OH-terminated amorphous SiO2 (4.1 OH nm⁻²), band of the bend of OH bonded to Si (mixed with the Si-O stretch of OH bonded to Si; motion of the slab's own bonds; the 3rd highest in wavenumber of 3 such; 2 modes per cell) at the reacting site before the step O-H* + SiH3(NiPr2) → O-SiH3* + HNiPr2, 1.5 nm² cell by PBEsol (remark: not checked against measurements; one small patch, and a learned potential made the glass) → infrared intensity per cell for polarization perpendicular to the surface 85 km/mol
H/Si(110) (H-capped everywhere but the reacting site), band of the Si-H stretch of SiH bonded to three Si (4 modes per cell) at the reacting site after the step GeCl4(g) → GeCl3* + Cl* (at two bonded surface atoms (bare Si and bare Si)), 1.3 nm² cell by rev-vdW-DF2 (remark: not checked against measurements; the product may have lower forms) → infrared intensity per cell for polarization perpendicular to the surface 11 km/mol
amorphous InGaZnO4 with 6.9 OH per nm², band of the Si-H stretch of SiH3 bonded to O (the 2nd highest in wavenumber of 3 such; one mode per cell) at the reacting site before the step O-SiH3* + H2O → O-SiH2(OH)* + H2 (earlier: SiH3(NiPr2) binds at O-H and loses NiPr2 as HNiPr2), 1.2 nm² cell by PBEsol (remark: not checked against measurements; one small patch, and a learned potential made the glass) → infrared intensity per cell for polarization perpendicular to the surface 20 km/mol
hydroxylated monoclinic HfO2(-111), with 2.3 terminal OH and 2.3 bridging OH per nm², band of the O-H stretch of hydrogen-bonded OH bonded to two Hf (the lower in wavenumber of 2 such; one mode per cell) at the reacting site after the step O-H* + MoOCl4 → O-MoOCl3* + HCl, 1.3 nm² cell by r²SCAN+rVV10 (remark: not checked against measurements; other bonds also changed, which the equation doesn't show; the product may have lower forms) → infrared intensity per cell for polarization perpendicular to the surface 120 km/mol
β-Si3N4(0001) functionalized with NH2 at 6.0/nm² and NH at 6.0/nm², band of the bend of CH bonded to two C (mixed with the skeletal bend at C bonded to two C and Si; the 8th highest in wavenumber of 9 such; one mode per cell) at the reacting site after the step N-H* + SiPh(OMe)3 → N-SiPh(OMe)2* + MeOH, 1.5 nm² cell by PBEsol (remark: not checked against measurements; the product may have lower forms; rough, from few k-points) → integrated IR absorption intensity per cell, summed over both in-plane polarisations 28 km/mol
bare (111)-oriented Ir, band of the antisymmetric C-H stretch of CH2 bonded to C and Zn (mixed with the antisymmetric C-H stretch of CH3 bonded to C; one mode per cell) at the reacting site before the step ZnEt* → Zn* + Et* (earlier: ZnEt2 dissociates at its bond to Et), 1.0 nm² cell by PBEsol (remark: not checked against measurements) → infrared intensity per cell for polarization perpendicular to the surface 0.0 km/mol